Simulation summary

Crystal; Case; Method; Result
α-cristobalite SiO2(101) with 4.9 single Si-OH groups per nm²; reaction O-H* + Sb(OEt)3 → O-Sb(OEt)2* + EtOH (first ligand exchange), in-plane supercell area 1.63 nm²; r2SCAN+rVV10; "zero-point correction to Ea from the adsorbed state -0.07 eV; zero-point energy correction to the transition-state energy relative to the separated reactants -0.05 eV; ZPE(adsorbed state before reaction) − ZPE(separated reactants) 0.02 eV; zero-point energy correction to the reaction energy from the separated reactants to the separated products 0.01 eV"
(001)-(2×1) surface of Si, clean away from the reaction site; "reaction AsH* → As* + H* (decomposition of an adsorbed fragment; the group's H moves to a surface Si atom that is two bonds from its site) bridging the two atoms of one dimer (Si and Si), in-plane supercell area 2.36 nm²"; r2SCAN+rVV10; E_ZPE(TS) − E_ZPE(initial state) -0.08 eV
Si(001)-(2×1):H; "reaction Si2H6(g) + H* → Si2H5* + H2(g) (exchange with a surface group; the molecule's Si atom gives one of its own H atoms to the leaving group, and takes the surface's) at a surface Ge atom next to Ge, in-plane supercell area 2.36 nm²"; r2SCAN+rVV10; "zero-point correction to Ea from the adsorbed state -0.12 eV; zero-point energy correction to the transition-state energy relative to the separated reactants -0.08 eV; ZPE(adsorbed state before reaction) − ZPE(separated reactants) 0.04 eV; zero-point energy correction to the reaction energy from the separated reactants to the separated products -0.10 eV"